First-principles data

Compound  Symmetry  Method  Permittivity at 633 nm (ε1)  Permittivity at 633 nm (ε2)
MgPd5Pt2  Pbam  DFT-r2SCAN  -15  21
C15 TaCo2  -  DFT-r2SCAN  -2.6  28
PdAu2Zn6  Immm  DFT-r2SCAN  -19  11
Ti2TaZn  P4/mmm  DFT-r2SCAN  6.4  21
Sc2IrPtGa4  Amm2  DFT-r2SCAN  -3.4  20
Ni4Ga3Al  R3  DFT-r2SCAN  7.5  23
NbCuIn2  P4/mmm  DFT-r2SCAN  9.3  16
NbZn  P4/mmm  DFT-r2SCAN  4.2  18
Mg5Tl2  Ibam  DFT-r2SCAN  -30  33
SrCaPt2  P-6m2  DFT-r2SCAN  0.30  4.9
Tb2Ni2Al  Immm  DFT-r2SCAN  -1.3  19
TiV3Zn2C2  P3m1  DFT-r2SCAN  3.0  22
CuPtAsSe2  Cmc21  DFT-r2SCAN  8.7  18
Mg8CuAu2  Immm  DFT-r2SCAN  -13  27
Y3Ge2  P4/mbm  DFT-r2SCAN  8.8  16
PaHIBr  R3m  r2SCAN+rVV10  3.3  1.2